crystal & symmetry & case & theory & remark & migration volume along c [Å^3] & ν* (Vineyard), ∥ c [THz] & unstable-mode frequency (magnitude) at the saddle point for diffusion along [001] [THz] \\
\hline
scandium monosilicide & Cmcm, no. 63 & V_Sc–V_Si complex & r2SCAN meta-GGA & not checked against measurements; uses lower magnetic states in which it wasn't relaxed & -3.7 & 64 & 2.2 \\